Relaxed structures from a DFT study of the aqueous cleavage of the Si-N bond of Si(OSi(OH)3)(OH)2-NHSiH3 (a cluster model of nitride with silica on it) by OH⁻ with N(CH3)4⁺; 3 further explicit waters, its parts already together

They can include metastable forms and fragments. Learned potentials proposed many of the starting structures.

The reactants' complex (4 C, 28 H, 2 N, 10 O and 3 Si atoms, singlet), relaxed in B3LYP-D4 in a continuum of water:
47
pbc="F F F"
O -2.731 -1.683 2.105
Si -1.966 -0.519 1.201
O -1.069 0.363 2.259
O -2.948 0.37 0.309
O -0.948 -1.41 0.26
Si -0.792 -2.102 -1.215
O -2.187 -2.894 -1.569
O -0.419 -0.959 -2.329
N 0.501 -3.214 -1.274
Si 1.978 -3.118 -2.174
O -1.715 1.355 -1.838
C 2.252 -0.538 1.321
N 2.6 0.774 0.682
C 1.6 1.094 -0.388
C 2.581 1.853 1.723
C 3.968 0.688 0.076
O -4.326 -1.233 -1.281
O -3.483 2.859 0.972
O -0.862 3.029 1.703
H -3.342 -1.37 2.788
H -0.925 1.319 2.046
H -3.888 -0.58 -0.655
H -3.026 -2.371 -1.472
H -2.39 1.534 -2.509
H 0.377 -4.076 -0.742
H 2.808 -4.288 -1.793
H 1.758 -3.152 -3.644
H 2.729 -1.873 -1.874
H -2.223 1.033 -1.034
H 2.274 -1.315 0.549
H 1.248 -0.457 1.75
H 2.993 -0.75 2.1
H 1.621 0.294 -1.135
H 1.874 2.053 -0.842
H 0.608 1.158 0.068
H 2.83 2.806 1.241
H 1.577 1.897 2.16
H 3.323 1.607 2.492
H 3.962 -0.105 -0.681
H 4.687 0.454 0.87
H 4.206 1.654 -0.384
H -5.069 -1.606 -0.784
H -1.8 3.111 1.391
H -3.339 1.897 0.711
H -3.73 3.312 0.152
H -0.319 3.172 0.914
H -0.856 -0.072 -2.222

The products' complex (4 C, 28 H, 2 N, 10 O and 3 Si atoms, singlet), relaxed in B3LYP-D4 in a continuum of water:
47
pbc="F F F"
O -0.691 -2.729 -1.459
Si -0.778 -2.089 -0.007
O -0.759 -3.291 1.126
O -2.163 -1.243 0.313
O 0.485 -1.059 0.263
Si 1.981 -0.695 -0.295
O 2.892 -2.056 -0.391
O 1.874 0.05 -1.749
N 1.69 0.813 3.19
Si 0.742 -0.53 3.791
O -2.361 -4.621 -2.278
C -1.083 1.985 1.117
N -0.834 2.838 -0.09
C -1.708 4.054 -0.035
C 0.605 3.259 -0.115
C -1.149 2.051 -1.327
O 2.721 0.335 0.716
O 0.025 -1.059 -3.374
O 1.638 -3.927 -1.915
H 2.547 1.002 3.715
H -0.86 -3.044 2.056
H -2.307 -0.421 -0.177
H 2.533 -2.779 -0.969
H 1.241 -0.334 -2.414
H 1.178 1.695 3.111
H 0.534 -0.487 5.263
H 1.454 -1.787 3.461
H -0.577 -0.491 3.122
H -2.109 -5.421 -1.794
H -2.145 1.718 1.141
H -0.468 1.084 1.034
H -0.811 2.558 2.011
H -1.475 4.609 0.882
H -1.503 4.671 -0.918
H -2.755 3.73 -0.03
H 1.232 2.362 -0.131
H 0.776 3.862 -1.014
H 0.809 3.849 0.787
H -2.197 1.732 -1.277
H -0.986 2.694 -2.201
H -0.486 1.182 -1.366
H -1.733 -3.915 -1.946
H 2.317 0.509 1.622
H 0.4 -1.584 -4.096
H -0.301 -1.729 -2.698
H 1.839 -3.827 -2.858
H 0.727 -3.526 -1.795

An intermediate (4 C, 28 H, 2 N, 10 O and 3 Si atoms, singlet), relaxed in B3LYP-D4 in a continuum of water:
47
pbc="F F F"
O 2.522 -2.942 -0.02
Si 1.125 -2.254 0.543
O 1.348 -1.794 2.101
O -0.08 -3.368 0.626
O 0.73 -1.038 -0.424
Si 1.075 -0.301 -1.972
O -0.377 -0.954 -2.578
O 1.348 0.423 -3.582
N 1.108 1.292 -1.213
Si 0.798 2.785 -2.031
O 3.731 1.268 -0.074
C -1.021 1.121 2.014
N -2.323 0.588 1.494
C -2.536 -0.801 2.015
C -3.443 1.472 1.951
C -2.288 0.555 -0.005
O 3.186 0.179 2.387
O 2.516 -1.216 -2.081
O -1.815 -2.909 -1.416
H 2.772 -2.487 -0.86
H 2.041 -1.099 2.242
H -0.756 -3.284 -0.096
H -0.522 -0.751 -3.513
H 2.226 0.805 -3.717
H 0.791 1.282 -0.245
H 0.616 3.824 -0.979
H -0.433 2.791 -2.866
H 1.932 3.213 -2.888
H 4.263 0.644 -0.591
H -0.217 0.452 1.689
H -0.87 2.127 1.606
H -1.071 1.153 3.108
H -2.543 -0.766 3.111
H -1.72 -1.438 1.658
H -3.497 -1.17 1.637
H -4.385 1.071 1.559
H -3.457 1.478 3.048
H -3.267 2.483 1.565
H -2.141 1.578 -0.371
H -3.243 0.154 -0.364
H -1.458 -0.084 -0.316
H 4.031 -0.128 2.75
H 3.409 0.558 1.498
H 2.969 -1.153 -2.932
H 2.858 1.3 -0.544
H -2.618 -2.495 -1.066
H -1.316 -2.168 -1.856

An intermediate (4 C, 28 H, 2 N, 10 O and 3 Si atoms, singlet), relaxed in B3LYP-D4 in a continuum of water:
47
pbc="F F F"
O -1.221 0.252 -1.307
Si -0.354 1.585 -1.379
O -1.238 2.906 -1.845
O 0.933 1.52 -2.42
O 0.355 1.924 0.067
Si -0.017 2.042 1.677
O 0.909 1.271 2.84
O 0.78 3.55 1.953
N -0.93 0.205 1.542
Si -2.294 -0.136 2.637
O -3.404 2.896 -0.1
C 3.163 -3.18 -0.001
N 2.29 -2.032 -0.404
C 0.849 -2.435 -0.298
C 2.549 -0.863 0.498
C 2.594 -1.644 -1.82
O -1.574 2.595 2.03
O -3.827 0.357 -1.098
O -0.964 -1.568 -3.213
H -1.203 0.077 0.544
H -2.06 3.029 -1.312
H 0.76 1.17 -3.305
H 1.581 1.854 3.222
H 0.672 4.19 1.237
H -0.181 -0.478 1.69
H -2.464 -1.609 2.713
H -3.521 0.466 2.085
H -1.986 0.379 3.987
H -3.686 1.989 -0.37
H 2.963 -4.023 -0.672
H 4.211 -2.867 -0.082
H 2.925 -3.452 1.034
H 0.643 -2.709 0.743
H 0.228 -1.585 -0.601
H 0.678 -3.291 -0.961
H 1.906 -0.034 0.187
H 2.313 -1.159 1.527
H 3.605 -0.583 0.411
H 2.386 -2.503 -2.469
H 1.958 -0.795 -2.091
H 3.652 -1.364 -1.884
H -2.849 2.757 0.698
H -1.582 3.507 2.358
H -4.086 -0.323 -0.459
H -2.823 0.274 -1.185
H -1.579 -1.292 -3.907
H -1.06 -0.872 -2.497
